amorphous Ga-Zn oxide (Ga:Zn = 5:1), O atom (neighbours Ga at 1.84 Å (which has 4 O), Ga at 1.92 Å (4 O), Ga at 1.93 Å (4 O); 2.0 Å from the defect) at an O vacancy holding one H (charge +1; as H on metal; the missing O was bonded to 3 Ga; nearest metals Ga at 1.9 Å, Ga at 2.0 Å, Ga at 2.3 Å, Ga at 3.4 Å and Ga at 3.4 Å) | LAK on r2SCAN geometries (remark: such values missed their lab check; a learned potential made the glass) | ¹⁷O quadrupole coupling constant (C_Q) 6.06 MHz | asymmetry η_Q of the quadrupole coupling tensor 0.44
non-crystalline In2O3, O atom (bonded to 4 In; 2.30 Å from the defect) at an O vacancy holding one H (charge +1; as H on metal; the missing O was bonded to 4 In; nearest metals In at 1.9 Å, In at 2.2 Å, In at 2.2 Å, In at 2.7 Å and In at 3.4 Å) | r2SCAN (remark: such values missed their lab check; a learned potential made the glass) | ¹⁷O quadrupole coupling constant (C_Q) 2.09 MHz | asymmetry η_Q of the quadrupole coupling tensor 0.36
amorphous Ga-Zn oxide (Ga:Zn = 2:1), O atom (bonded to 3 Ga; 2.79 Å from the defect) (the higher in coupling of 2 such) at an O vacancy with two H 3.4 and 5.8 Å away (charge +2; as one H on metal and a hydroxyl; the missing O was bonded to 2 Ga and 1 Zn; the metals nearest to the vacant site are Ga at 1.7 Å, Ga at 2.0 Å, Zn at 2.2 Å, Ga at 3.3 Å and Zn at 3.4 Å) | HSE06 on r2SCAN geometries (remark: such values missed their lab check; a learned potential made the glass; includes a lasting rearrangement of the glass) | ¹⁷O quadrupole coupling constant (C_Q) 6.64 MHz
In-Zn-O in the amorphous phase (In:Zn at. ratio 5:1), O atom (bonded to 3 In; 3.25 Å from the defect) at an O vacancy with one H 3.7 Å away (charge -1; as H on metal; the missing O was bonded to 3 In; the metals nearest to the vacant site are In at 1.9 Å, In at 2.0 Å, In at 2.4 Å, In at 2.7 Å and Zn at 4.0 Å) | r2SCAN (remark: such values missed their lab check; a learned potential made the glass; the structure isn't a minimum in HSE06; it may ionize in a larger cell; metals trap two of the electrons, and in HSE06 such forms are almost never as stable as charge +1) | ¹⁷O quadrupole coupling constant (C_Q) 5.04 MHz | asymmetry η_Q of the quadrupole coupling tensor 0.55
In-Zn-O in the amorphous phase (In:Zn at. ratio 1:1), O atom (bonded to 3 In and 1 Zn; 3.36 Å from the defect) at an O vacancy with one H 2.3 Å away (charge -1; as H on metal; the missing O was bonded to 1 In and 3 Zn; the metals nearest to the vacant site are In at 1.5 Å, Zn at 1.7 Å, Zn at 1.9 Å, Zn at 2.4 Å and Zn at 3.4 Å) | LAK on r2SCAN geometries (remark: such values missed their lab check; a learned potential made the glass; it may ionize in a larger cell; metals trap two of the electrons, and in HSE06 such forms are almost never as stable as charge +1) | ¹⁷O quadrupole coupling constant (C_Q) -1.53 MHz
In-Ga-Zn oxide (amorphous, 1:1:4 metal atomic ratio), O atom (bonded to 1 In and 3 Zn; 3.79 Å from the defect) at an O vacancy with one H 2.9 Å away (charge -1; as H on metal; the missing O was bonded to 4 Zn; the metals nearest to the vacant site are Zn at 1.1 Å, Zn at 1.6 Å, Zn at 2.2 Å, Zn at 3.2 Å and Zn at 3.3 Å) | LAK on r2SCAN geometries (remark: such values missed their lab check; a learned potential made the glass; metals trap two of the electrons, and in HSE06 such forms are almost never as stable as charge +1; includes a lasting rearrangement of the glass) | ¹⁷O quadrupole coupling constant (C_Q) -1.09 MHz
amorphous In-Ga-Zn oxide (In:Ga:Zn = 3:2:1), O atom (bonded to 1 In, 1 Ga and 1 Zn; 3.26 Å from the defect) at an O vacancy holding one H (charge +1; as H on metal; the missing O was bonded to 1 In, 1 Ga and 1 Zn; nearest metals Ga at 1.8 Å, Zn at 1.9 Å, In at 2.3 Å, Ga at 3.2 Å and Ga at 3.5 Å) | HSE06 on r2SCAN geometries (remark: such values missed their lab check; a learned potential made the glass) | ¹⁷O quadrupole coupling constant (C_Q) 4.05 MHz
In-Ga-Zn oxide (amorphous, 5:1:6 metal atomic ratio), O atom (bonded to 1 In and 3 Zn; 3.14 Å from the defect) (the higher in coupling of 2 such) at an O vacancy (charge 0; the missing O was bonded to 1 In, 1 Ga and 2 Zn; nearest metals Ga at 1.4 Å, Zn at 1.6 Å, Zn at 1.7 Å, In at 2.7 Å and Zn at 3.3 Å) | r2SCAN (remark: such values missed their lab check; a learned potential made the glass; the sign means little, as η is near 1) | ¹⁷O quadrupole coupling constant (C_Q) 1.31 MHz | asymmetry η_Q of the quadrupole coupling tensor 0.91
amorphous In-Ga-Zn oxide (In:Ga:Zn = 5:1:3), O atom (bonded to 2 In and 2 Zn; 3.86 Å from the defect) at an O vacancy holding one H (charge -1; as H on metal; the missing O was bonded to 4 In; nearest metals In at 1.7 Å, In at 1.8 Å, In at 2.2 Å, In at 2.4 Å and Zn at 3.2 Å) | r2SCAN (remark: such values missed their lab check; a learned potential made the glass; it may ionize in a larger cell; metals trap two of the electrons, and in HSE06 such forms are almost never as stable as charge +1) | ¹⁷O quadrupole coupling constant (C_Q) 2.82 MHz | asymmetry η_Q of the quadrupole coupling tensor 0.47
amorphous In-Ga oxide (In:Ga = 1:2), O atom (bonded to 3 Ga at 1.86 to 1.97 Å), defect-free, quenched sample 3 | HSE06 on r2SCAN geometries (remark: such values missed their lab check; a learned potential made the glass) | ¹⁷O quadrupole coupling constant (C_Q) 6.31 MHz
In-Ga-O in the amorphous phase (In:Ga at. ratio 1:5), O atom (bonded to 3 Ga at 1.89 to 1.94 Å), defect-free, melt-quenched sample 5 | HSE06 on r2SCAN geometries (remark: such values missed their lab check; a learned potential made the glass) | ¹⁷O quadrupole coupling constant (C_Q) 3.98 MHz
amorphous In-Zn oxide (In:Zn = 1:2), O atom (bonded to 2 In and 2 Zn; to 2 In and 3 Zn without the defect; 1.97 Å from the defect) at interstitial H (charge +1; as a hydroxyl; nearest metals Zn at 2.5 Å, Zn at 2.5 Å, Zn at 2.7 Å, Zn at 2.7 Å and In at 2.8 Å) | HSE06 on r2SCAN geometries (remark: such values missed their lab check; a learned potential made the glass) | ¹⁷O quadrupole coupling constant (C_Q) -2.22 MHz
In-Ga-Zn oxide (amorphous, 1:4:1 metal atomic ratio), O atom (bonded to 2 Ga and 1 Zn; 3.50 Å from the defect) at interstitial H (charge +1; as a hydroxyl; nearest metals Ga at 2.3 Å, In at 2.8 Å, Ga at 3.0 Å, Zn at 3.1 Å and Ga at 3.2 Å) | HSE06 on r2SCAN geometries (remark: such values missed their lab check; a learned potential made the glass; includes a lasting rearrangement of the glass) | ¹⁷O quadrupole coupling constant (C_Q) 6.46 MHz
In-Ga-O in the amorphous phase (In:Ga at. ratio 2:1), O atom (bonded to 4 In; 2.88 Å from the defect) at an O vacancy holding one H (charge +1; as H on metal; the missing O was bonded to 4 In; nearest metals In at 2.0 Å, In at 2.3 Å, In at 2.4 Å, In at 2.5 Å and In at 3.3 Å) | r2SCAN (remark: such values missed their lab check; a learned potential made the glass; includes a lasting rearrangement of the glass) | ¹⁷O quadrupole coupling constant (C_Q) -1.38 MHz | asymmetry η_Q of the quadrupole coupling tensor 0.30
Ga-Zn-O in the amorphous phase (Ga:Zn at. ratio 1:1), O atom (bonded to 1 Ga and 2 Zn at 1.84 to 1.95 Å), defect-free, melt-quenched sample 5 | HSE06 on r2SCAN geometries (remark: such values missed their lab check; a learned potential made the glass) | ¹⁷O quadrupole coupling constant (C_Q) 5.49 MHz
In-Ga-Zn oxide (amorphous, 1:3:2 metal atomic ratio), O atom (bonded to 2 Ga and 1 Zn; 3.95 Å from the defect) at interstitial H (charge +1; as a hydroxyl; nearest metals Zn at 2.3 Å, In at 2.6 Å, Ga at 2.8 Å, Zn at 2.9 Å and Ga at 2.9 Å) | HSE06 on r2SCAN geometries (remark: such values missed their lab check; a learned potential made the glass; includes a lasting rearrangement of the glass) | ¹⁷O quadrupole coupling constant (C_Q) -3.12 MHz